Within PBE+D3(BJ), Mo2WNbS8 (P3m1, trigonal) (+2% biaxial strain in the (0001) plane, other dimensions held) is found to have a mean nearest-neighbour distance of 2.432 Å, a minimum first-shell coordination distance d_min of W of 2.428 Å and a distance from tungsten to the furthest atom in its first coordination sphere of 2.428 Å. Within GGA-PBEsol, TaZrC (R3m, rhombohedral) (on the lattice of TiTaC) is found to have a mean nearest-neighbour distance of 2.137 Å and a mean distance between the zirconium site and the 3 closest atoms of 2.202 Å. GaSb3As4 (R3m) (on the lattice of GaIn3As4) was studied in GGA-PBE, where its mean nearest-neighbour distance equals 2.744 Å and its mean distance between the antimony site and the 4 closest atoms equals 2.800 Å. ordered MgSn0.5Ge0.5O3 (R3, rhombohedral) (+1.5% shear strain between [0001] and [11-20]) was studied in GGA-PBE, where its mean nearest-neighbour distance equals 1.975 Å, its minimum first-shell coordination distance d_min of O equals 1.895 Å and its distance from oxygen to the furthest atom in its first coordination sphere equals 2.284 Å. Within GGA-PBE, M-type LuTaO4 (C2/c) (-1.5% biaxial strain in the (010) plane, other dimensions held) is found to have a mean nearest-neighbour distance of 1.957 Å, a minimum first-shell coordination distance d_min of Lu of 2.216 Å and a distance from lutetium to the furthest atom in its first coordination sphere of 2.413 Å. Within GGA-PBE, NiFeSi2O6 (R-3, rhombohedral) (+2% biaxial strain in the (0001) plane, other dimensions held) is found to have a mean nearest-neighbour distance of 1.717 Å, a minimum first-shell coordination distance d_min of Ni of 2.162 Å and a distance from nickel to the furthest atom in its first coordination sphere of 2.162 Å. An ultrathin sheet of ordered SnS1.5Se0.5 was studied in GGA-PBEsol, where its mean nearest-neighbour distance equals 2.592 Å, its separation of the outermost nuclei along the surface normal equals 3.095 Å, its a equals 3.685 Å, its unit-cell parameter b equals 6.378 Å and its mean distance between the tin site and the 6 closest atoms equals 2.605 Å. Within GGA-PBE, Fe3Mn (P4/mmm, tetragonal) (+2% biaxial strain in the (110) plane, other dimensions held) is found to have a mean nearest-neighbour distance of 2.483 Å, a minimum first-shell coordination distance d_min of Fe of 2.483 Å and a distance from iron to the furthest atom in its first coordination sphere of 2.483 Å. Within GGA-PBEsol, Ru4GeSi3 (R3) (on the lattice of Co4GeSi3) is found to have a mean nearest-neighbour distance of 2.298 Å and a mean distance between the ruthenium site and the 13 closest atoms of 2.537 Å. ordered SnS1.75Se0.25 (R3m, rhombohedral) (+1.5% uniaxial strain along [1-100], other dimensions held) was studied in GGA-PBE, where its mean nearest-neighbour distance equals 2.615 Å, its minimum first-shell coordination distance d_min of Sn equals 2.599 Å and its distance from tin to the furthest atom in its first coordination sphere equals 2.738 Å. ordered ZrSe0.5Te1.5 (P3m1, trigonal) (on the lattice of Mo2SeTe3) was studied in PBE+D3(BJ), where its mean nearest-neighbour distance equals 2.781 Å and its mean distance between the zirconium site and the 6 closest atoms equals 2.805 Å. Within GGA-PBEsol, zirconium nitride (ZrN) (P63/mmc, hexagonal) (on the lattice of NbN) is found to have a mean nearest-neighbour distance of 2.193 Å and a mean distance between the zirconium site and the 6 closest atoms of 2.193 Å.